First-principles data

| compound | space group | system | method | remark | result |
|---|---|---|---|---|---|
| SrNiGe$_2$ | Cmcm | r2SCAN-relaxed structure, c < a < b | r²SCAN + Boltzmann transport with a constant mean free path | this method missed its lab check; a component's sign depends on the scattering that is assumed; so anisotropic that a polycrystal's value can lie far from the mean | ordinary Hall coefficient for B ∥ a and ω$_{cτ}$ ≪ 1 at 295 K (R$_H$ < 0 for electrons) 2.46 ×10⁻¹⁰ m³/C; initial slope dρ_H/dB of the ordinary Hall resistivity for B ∥ b at 295 K (negative if electron-like) -0.389 ×10⁻¹⁰ m³/C; ordinary part of the weak-field Hall coefficient at 295 K for H//c (R$_H$ < 0 if electron-like) 0.690 ×10⁻¹⁰ m³/C; direction-averaged ordinary low-field Hall coefficient R$_H$ at 295 K (negative for electrons) 0.920 ×10⁻¹⁰ m³/C |
| gas-phase reaction GaMe2(OtBu) → GaMe2(OH) + Me2C=CH2 | - | - | PBE0-D3(BJ) | not checked against measurements | ΔH^‡(298 K), single step 243.2 kJ/mol; entropy change from reactants to transition state at 298 K and 1 bar, one step 14 J/(mol K) |
| isolated system of one neutral selenium atom and one neutral bismuth atom | - | lowest-energy electronic solution found, vs. two non-interacting atoms | scalar-relativistic ωB97M-V | not checked against measurements | interatomic potential at 0.8 Å 645.9 eV; interatomic potential at 0.9 Å 398.3 eV; interatomic potential at 1 Å 249.8 eV |
| isolated Cl adatom on Al(111) | - | - | r²SCAN+rVV10 | - | nearest-neighbor Al distance at the saddle point of the minimum-barrier hop 2.45 Å; Δz from the clean surface's topmost atom, at the saddle point of the hop with the lowest activation energy 2.14 Å; Hirshfeld spin moment (absolute value) of the diffusing adatom at the top of the lowest hopping barrier 0.00 μB |
| h-BN | - | substitutional scandium on the boron site | DD-RSH-CAM | - | zero-phonon line for electron capture in charge state +1 5.70 eV; structural relaxation energy after a defect of charge +1 captures an electron 0.78 eV; ⟨ħω⟩ (e⁻ capture, initial q = +1) 119 meV; Huang–Rhys factor (lower bound) for electron capture in the +1 charge state 6.6; classical activation energy for non-radiative electron capture by a centre of charge +1 7.78 eV; PL peak position for radiative electron capture by the +1 charge state 4.92 eV |
| WSi2 | I4/mmm | free-standing 1.06 nm diameter [100] nanowire, 21 atoms per repeat, as W7Si14 | PBEsol on rescaled r²SCAN geometries | functionals differ widely on its moments; its moments gain little, and may vanish with more k-points | DOS at E$_F$ 0.707 states/(eV atom) |
| amorphous In-Zn-O with In:Zn = 2:1 | - | O atom (bonded to 3 In and 1 Zn at 1.96 to 2.41 Å), non-defective cell, melt-quench realization 1 | r²SCAN with semicore states | such values missed their lab check; a learned potential made the glass | nuclear quadrupole coupling constant C_Q of ¹⁷O 3.30 MHz |
| bare Cu(111) versus amorphous TiO2 with 4.1 OH per nm² | - | initial uptake of HfCl4 after the inhibitor pyridine (100 Pa; a layer with a one-molecule gap in each cell wherever it stays), precursor at 10 Pa | transition-state theory on optB88-vdW//r²SCAN+rVV10 (no better than guessing on published processes) | r2SCAN+rVV10 missed its lab check on sticking probabilities; first steps on ideal surfaces, not a film's selectivity; one patch of a glass that a learned potential made; the limits are for a further step that takes 1 s or no time; this approach missed its lab check on selectivity; uptake on Cu(111) is rough; uptake on TiO2 may be too high | lower limit of the common logarithm of the Cu(111)-to-TiO$_2$ uptake-rate ratio at 150 °C -8.1; lower limit of the common logarithm of the Cu(111)-to-TiO$_2$ uptake-rate ratio at 250 °C -9.6; lower limit of the common logarithm of the Cu(111)-to-TiO$_2$ uptake-rate ratio at 350 °C -10.6; log10(uptake rate on Cu(111) / uptake rate on TiO$_2$) at 150 °C, upper limit 0.0; log10(uptake rate on Cu(111) / uptake rate on TiO$_2$) at 250 °C, upper limit 0.0; log10(uptake rate on Cu(111) / uptake rate on TiO$_2$) at 350 °C, upper limit 0.0 |
| CsCl-type NiAl | - | substitutional vanadium on the aluminum site | RPBE | not checked against measurements | diagonal component of the isotropic elastic dipole tensor, P$_{11}$ = P$_{22}$ = P$_{33}$ (positive for lattice expansion) 0.8 eV |
| Li5In4 | P-3m1 | r2SCAN structure | LAK + Boltzmann transport with a constant mean free path | the same calculation in r2SCAN missed its lab check | ordinary Hall coefficient for B ∥ a and ω$_{cτ}$ ≪ 1 at 295 K (R$_H$ < 0 for electrons) 5.82 ×10⁻¹⁰ m³/C; ordinary part of the weak-field Hall coefficient at 295 K for H//c (R$_H$ < 0 if electron-like) 11.6 ×10⁻¹⁰ m³/C; direction-averaged ordinary low-field Hall coefficient R$_H$ at 295 K (negative for electrons) 7.75 ×10⁻¹⁰ m³/C |
| Cl–Si(100)(2×1) with one Si–Cl bond per dimer atom | - | F atom (in F4Hf; bonded to Hf, and to Si of the surface) of reacted HfF4 (turned into ClF4Hf (with Cl from the slab, on Si)), surface coverage 0.85 nm⁻² | r²SCAN on r²SCAN+rVV10 geometries | other products may be lower | F Bader charge (ground state) -0.87 e; F Bader charge (core-hole state, incl. hole charge) -0.09 e; Bader electrons gained by the adsorbate upon core-hole creation (overestimates the charge transfer) 0.22 |
| amorphous In-Ga-Zn-O (In:Ga:Zn = 2:1:1) | - | In atom (bonded to 5 O; 3.55 Å from the defect) at interstitial H (charge -1; as a hydroxyl; nearest metals Ga at 2.5 Å, Ga at 2.6 Å, In at 2.8 Å, Ga at 3.1 Å and Ga at 3.1 Å) | r2SCAN | not checked against measurements; a learned potential made the glass; it may ionize in a larger cell; metals trap two of the electrons, and in HSE06 such forms are almost never as stable as charge +1; includes a lasting rearrangement of the glass; without the cell's charged background, about 0.2 eV higher per unit of positive charge; with the core hole its sign may differ | initial-state In 1s core-level shift (CLS) from the mean In binding energy in the defect-free film 0.18 eV; In 1s binding energy shift in the initial-state approximation, relative to the same atom without the defect -0.04 eV |
| the reaction chain-C6* → CCCC* + C2* on Si-terminated Mo3Si(110) | - | chain-C6: a chain of bare carbon atoms | rev-vdW-DF2 | this method missed its lab check | activation energy from the adsorbed reactant 1.14 eV |
| the reaction Al(C2H5)I2* → Al(C2H5)I* + I* on Al-terminated Al3Ti(110) | - | - | rev-vdW-DF2 | - | Al-I separation at the saddle point for the dissociating bond 3.31 Å; magnitude of the TS imaginary frequency with the slab atoms held fixed 22 cm⁻¹; transition-state net Bader charge of the adsorbate -1.05 e; zero-point vibrational energy correction to the forward reaction barrier 0.00 eV |
| α-Al2O3 | R-3c | C on Al's site, charge +3, spin 1, about C1 symmetry, nucleus: O with 4 Al at 1.88 to 2.05 Å, 2.41 Å from the atom with the most spin | HSE06 | - | a$_{iso}$(¹⁷O) -15.0 MHz; ¹⁷O anisotropic hfi parameter (A∥ − a)/2 -17.1 MHz; nuclear quadrupole coupling constant of ¹⁷O -1.67 MHz; η$_{EFG}$ 0.67; atomic spin population (Voronoi partitioning) 0.199 electrons; l = 0 projected spin population in the atom's PAW sphere 0.005 electrons |
| isolated system of one neutral sulfur atom and one neutral rhenium atom | - | for the lowest-energy unrestricted determinant found | scalar-relativistic r²SCAN | - | ⟨S^2⟩ at 1.2 Å separation 0.75; ⟨S^2⟩ at 1.3 Å separation 0.75; ⟨S^2⟩ at 1.4 Å separation 0.75; ⟨S^2⟩ at 1.5 Å separation 0.76; ⟨S^2⟩ at 1.6 Å separation 0.76; ⟨S^2⟩ at 1.8 Å separation 3.78 |